When LiTiO2 (I4_1/amd) is calculated with DFT (r2SCAN), the mean atomic volume is 8.6 Å^3/atom.

We ran DFT (r2SCAN) on CrRu2 (Cmcm) and found that its mass density is 10.61 g/cm³, its formation energy ΔE_cp relative to the most competing phases is 117 meV/atom, its cohesive energy of the solid is 5.24 eV per atom and its DOS(E_F) is 1.00 per eV per atom.